DFT results

Compound, Space group, System, Method, Remark, Result
CoSi2 (cobalt disilicide), "Fm-3m, #225", "vacancy-mediated Au diffusion, on Si's site, paired with a vacancy of Si", RPBE on r2SCAN geometries, not checked against measurements; the host rearranges differently round the pair and the lone vacancy, impurity–vacancy binding energy (positive if attractive) 0.86 eV
amorphous indium gallium zinc oxide with an atomic ratio of In:Ga:Zn = 1:1:2, -, "O atom (bonded to 1 In, 1 Ga and 2 Zn; 3.73 Å from the defect) at interstitial H (charge -1; as H on metal; nearest metals Zn at 1.7 Å, Zn at 1.7 Å, Ga at 2.5 Å, Zn at 3.0 Å and Ga at 3.2 Å)", r2SCAN meta-GGA, "not checked against measurements; a learned potential made the glass; usually not the lowest form at this charge; without the cell's charged background, about 0.2 eV higher per unit of positive charge; with the core hole its sign may differ", "initial-state O 1s core-level binding energy shift relative to the O average in the defect-free film 0.10 eV; initial-state contribution to the O 1s binding energy shift, referenced to the same atom with no defect present 0.05 eV"
the reaction CH3* → CH2* + H* on Al-terminated θ-CuAl2(001) precovered with 4.1 CH3 per nm², -, 1.46 nm² cell, optB88-vdW//rev-vdW-DF2, not checked against measurements; the surface itself rearranges, reaction energy with each species adsorbed separately -0.20 eV
"sphalerite-type AlN with Ca and Zr occupying 8.33% and 8.33% of the cation sublattice, respectively", -, "stress-free, one quasi-random Al40Ca4Zr4N48 cell", GGA-PBEsol, not checked against measurements, E − Ewz 58.7 meV per formula unit
"HfO2 (polar orthorhombic, Pca2_1) co-doped with La on 3.12% and Sc on 3.12% of cation sites, with charge-compensating vacancies on 1.56% of the O sublattice", -, "stress-free, one quasi-random Hf30LaScO63 cell, lowest unconstrained path found for polarization reversal in 32 formula units", r2SCAN+rVV10, not checked against measurements, polarization reversal barrier 49.8 meV per formula unit
CH3-functionalized a-SiO2 with 4.1 Si-CH3 sites per nm², -, "surface O atom (bonded to 2 Si, and to Hf of the adsorbate; 2.4 Å below the adsorbate-free surface's top heavy atom) beside intact adsorbed Hf(OMe)4, coverage 0.69 per nm²", PBEsol ΔSCF on r2SCAN+rVV10 geometries, "its lab check passed, but had no case like this; one small patch, and a learned potential made the glass", "O 1s core ionization energy (relative to the vacuum level of the surface with no adsorbate, calibrated using one experimental peak) 537.21 eV; ΔBE(O 1s) vs. the substrate peak -0.09 eV"
Cu-decorated (21-31) twin boundary of hcp-Ru, -, "substituting for Ru, 1.07 solute atoms per nm²", r2SCAN + Landauer transport, this method missed its lab check on pure metals' clean boundaries; may not be converged, "impurity-induced excess boundary resistance (resistance × area) 0.038 fΩ m²; Sharvin-corrected specific resistance 0.805 fΩ m²; average probability of electron reflection 55.0 %; area-normalised Landauer conductance, G/A 0.6829 ×10¹⁵ S/m²"
self-trapped holes (a peroxide at charge +2) in amorphous Ga2O3, -, "on atoms within a few Å of an O site at the top of the valence band, originally bonded to Ga at 1.78 Å, Ga at 1.92 Å, Ga at 1.94 Å, Fermi level at the conduction band minimum, against the perfect film", HISS, "a learned potential made the glass; not checked against measurements, and a related check on crystals missed; a single hole may be bound too weakly; one site in one model; a lower form of another sort isn't counted", charged-state formation energy (q = +1) 3.64 eV